DFT results

[GFN1-xTB (tight binding)] Sn5Si3 (R3m) (remark: without LO-TO splitting): highest phonon wavenumber at q = 0 (without LO–TO splitting) = 354 cm-1
[WC] Ge4InBi3Te10 (Pm) (remark: doubtful: it includes the strain energy of another functional's geometry): heat of formation = -0.10 eV per atom
[DFT-PBEsol] NbTi3Si2Ge2 (Pmmm), applied [001]–[010] shear of +2.25%: mean density of states in a window of roughly ±0.2 eV centred on E_F = 0.613 states/eV per atom, energy difference ΔE with respect to the unstrained lattice = 0.196 meV/atom, shear stress σ_s = 0.165 GPa
[DFT-HSE06] HfZrSSe3 (P3m1), (0001) in-plane biaxial strain of +1.5%, no out-of-plane cell relaxation: computed bandgap = 1.12 eV
[AM05] GaBP2 (P-4m2): volume per atom = 15.7 A^3/atom
[PET-OMat-S (machine-learned potential)] Ti2NbCo2Al3 (Pmm2): volume per atom = 14.6 A^3/atom
[DFT-PBEsol] NaLiIn2Se4 (C222_1): m_h* (harmonic average over directions) = 0.570 m_e
[DFT-HSE06] SrPbTiSnO6 (P4mm): computed minimum vertical band gap = 4.095 eV
[DFT-r2SCAN] CoFe2Ni (Pmm2): magnetic moment = 2.02 Bohr magnetons per atom
[MACE-MPA-0 (machine-learned potential)] D022 niobium trialuminide, under biaxial strain of +1.5% in the (001) plane: volume per atom = 15.8 A^3/atom
[rev-vdW-DF2] GaB3N2As2 (P3m1): heat of formation = 0.45 eV per atom
[MACE-MPA-0 (machine-learned potential)] LuSiGeNbO8 (I-4m2): lowest zone-centre optic mode frequency (negative when imaginary) = 120.4 cm-1
[DFT-PBE] V2Mn2Co11Ge5 (R-3m): magnetic moment = 0.97 Bohr magnetons per atom
[DFT-PBEsol] Sb2SeTe2, sheet: conduction band minimum below the vacuum level = 4.34 eV
[WC] NbCuCo2 (P4/mmm) (remark: doubtful: it includes the strain energy of another functional's geometry): heat of formation = -0.09 eV per atom
[DFT-PBEsol] IrRhAl2 (P4/mmm), +2% biaxial strain in the (001) plane (remark: without LO-TO splitting): highest phonon wavenumber at q = 0 (without LO–TO splitting) = 413 cm-1